Computed values

With r²SCAN+rVV10, we obtain for triclinic C24H34N2O12 in No. 2 an electrons per atom (filled shells, N 2p) of 3.9 and a band centre from the valence band top (filled shells, N 2p) of -7.76 eV.
Calculations on trigonal VSrTeO6 in No. 163 with r²SCAN yield an electrons per atom (filled shells, O 2p) of 5.0 and a band centre from the valence band top (filled shells, O 2p) of -4.02 eV.
Calculations on K3PaTi2Te6 in C2/m with r²SCAN+rVV10 yield an electrons per atom (filled shells, K 3p) of 6.0, a band centre from the Fermi level (filled shells, K 3p) of -15.15 eV, an electrons per atom (filled shells, Pa 6d) of 2.7, an electrons per atom (filled shells, Pa 5f) of 1.8, a band centre from the Fermi level (filled shells, Pa 5f) of -1.38 eV and an electrons per atom (filled shells, Ti 3d) of 2.8.
Calculations on rhombohedral Sc2MnMgO6 in No. 148 with r²SCAN+U yield an electrons per atom (filled shells, Mn 3d) of 4.8, a band centre from the valence band top (filled shells, Mn 3d) of -3.56 eV, an electrons per atom (filled shells, Sc 3d) of 1.2, a band centre from the valence band top (filled shells, Sc 3d) of -2.43 eV, an electrons per atom (filled shells, O 2p) of 5.1 and a band centre from the valence band top (filled shells, O 2p) of -2.07 eV.
With r²SCAN, we obtain for tetragonal CeSrK2F8 in No. 119 an electrons per atom (filled shells, K 3p) of 6.0, a band centre from the valence band top (filled shells, K 3p) of -8.80 eV, an electrons per atom (filled shells, Ce 5d) of 1.1, a band centre from the valence band top (filled shells, Ce 5d) of -2.10 eV, an electrons per atom (filled shells, Ce 4f) of 0.8 and a band centre from the valence band top (filled shells, Ce 4f) of -1.04 eV.
Calculations on tetragonal Au9PtPd2 in No. 123 with r²SCAN yield an electrons per atom (filled shells, Pd 4d) of 9.5, a band centre from the Fermi level (filled shells, Pd 4d) of -2.01 eV, an electrons per atom (filled shells, Pt 5d) of 9.3, a band centre from the Fermi level (filled shells, Pt 5d) of -2.22 eV, an electrons per atom (filled shells, Au 5d) of 9.7 and a band centre from the Fermi level (filled shells, Au 5d) of -4.09 eV.
Calculations on orthorhombic Ga4NiDy in No. 63 with r²SCAN yield an electrons per atom (filled shells, Ga 4p) of 2.1 and a band centre from the Fermi level (filled shells, Ga 4p) of -3.81 eV.
With r²SCAN, we obtain for hexagonal Ga4Mg7 in No. 187 an electrons per atom (filled shells, Ga 4s) of 1.6, a band centre from the Fermi level (filled shells, Ga 4s) of -6.27 eV, an electrons per atom (filled shells, Ga 4p) of 3.4 and a band centre from the Fermi level (filled shells, Ga 4p) of -2.42 eV.
With r²SCAN+U, we obtain for UOCl2 in Pbam an electrons per atom (filled shells, Cl 3p) of 5.3 and a band centre from the valence band top (filled shells, Cl 3p) of -2.66 eV.
With r²SCAN, we obtain for La2NiIr3As4 in P-4m2 an electrons per atom (filled shells, Ir 5d) of 8.0, a band centre from the Fermi level (filled shells, Ir 5d) of -3.18 eV, an electrons per atom (filled shells, As 4s) of 1.5, a band centre from the Fermi level (filled shells, As 4s) of -12.05 eV, an electrons per atom (filled shells, As 4p) of 3.5 and a band centre from the Fermi level (filled shells, As 4p) of -4.53 eV.
With r²SCAN, we obtain for Ag6SeSF2 in P1 an electrons per atom (filled shells, F 2p) of 5.7 and a band centre from the valence band top (filled shells, F 2p) of -3.94 eV.
With r²SCAN+rVV10, we obtain for monoclinic ScBiK2Se4 in No. 10 an electrons per atom (filled shells, Se 4p) of 4.9 and a band centre from the valence band top (filled shells, Se 4p) of -1.89 eV.
With r²SCAN, we obtain for tetragonal RuZnSbO6 in No. 102 an electrons per atom (filled shells, Zn 3d) of 9.9, a band centre from the valence band top (filled shells, Zn 3d) of -4.40 eV, an electrons per atom (filled shells, Ru 4d) of 5.5, a band centre from the valence band top (filled shells, Ru 4d) of -4.13 eV, an electrons per atom (filled shells, Sb 5s) of 0.7 and a band centre from the valence band top (filled shells, Sb 5s) of -8.65 eV.
With r²SCAN, we obtain for trigonal InZnNi4Hf2 in No. 164 an electrons per atom (filled shells, In 5s) of 1.2, a band centre from the Fermi level (filled shells, In 5s) of -6.69 eV, an electrons per atom (filled shells, In 5p) of 2.6 and a band centre from the Fermi level (filled shells, In 5p) of -3.24 eV.
With r²SCAN, we obtain for hexagonal Sn2Sr6Ge in No. 189 an electrons per atom (filled shells, Sn 5s) of 1.7, a band centre from the Fermi level (filled shells, Sn 5s) of -6.78 eV, an electrons per atom (filled shells, Sn 5p) of 4.4, a band centre from the Fermi level (filled shells, Sn 5p) of -1.31 eV, an electrons per atom (filled shells, Ge 4s) of 1.7 and a band centre from the Fermi level (filled shells, Ge 4s) of -7.92 eV.
With r²SCAN, we obtain for Ir2Ga13 in P-1 an electrons per atom (filled shells, Ir 5d) of 8.0, a band centre from the Fermi level (filled shells, Ir 5d) of -3.41 eV, an electrons per atom (filled shells, Ga 4s) of 1.1, a band centre from the Fermi level (filled shells, Ga 4s) of -6.31 eV, an electrons per atom (filled shells, Ga 4p) of 1.9 and a band centre from the Fermi level (filled shells, Ga 4p) of -4.26 eV.